DFT results

According to hybrid DFT (HSE06), Cd on Ga's site in wurtzite GaN (P63mc) (charge 0, spin 1/2, about Cs symmetry, nucleus: Ga with 4 N at 1.94 to 1.95 Å, 1.95 Å from the atom with the most spin) (remark: the isotropic part lacks core polarization) has an A_iso(⁶⁹Ga) of -86.1 MHz and an anisotropic part (A∥ − a_iso)/2 of the ⁶⁹Ga hyperfine interaction of 1.73 MHz. According to HSE06 on r²SCAN geometries, a Zn atom (bonded to 4 O; 3.80 Å from the defect) at an O vacancy (charge 0; the missing O was bonded to 2 Ga and 1 Zn; nearest metals Ga at 1.7 Å, Zn at 1.9 Å, Ga at 2.9 Å, Ga at 3.0 Å and Ga at 3.6 Å) in amorphous Ga-Zn-O with Ga:Zn = 1:1 (remark: such values missed their lab check; a learned potential made the glass; includes a lasting rearrangement of the glass) has a ⁶⁷Zn quadrupolar coupling constant C_Q of 10.9 MHz. At the optB86b-vdW on r²SCAN geometries level, vacancy-mediated silicon diffusion in Ni2Al3 (P-3m1) (substitutional on the Al site, paired with V_Al) (remark: the same calculation in r2SCAN missed its lab check) shows an Ea for diffusion at constant cv of 0.85 eV. According to RPBE//rev-vdW-DF2, Ir(EtCp)(chd) adsorbed on Ir(111) precovered with 5.6 NH per nm² (1.61 nm² cell, chd: 1,3-cyclohexadiene) (remark: the same calculation in rev-vdW-DF2 missed its lab check on clean surfaces; the layer rearranges into a lower form than its reference; the search may have missed a lower arrangement of the layer; it binds differently on the clean surface) has a coverage-induced change in adsorption energy from the clean surface (positive if weaker) of -0.05 eV.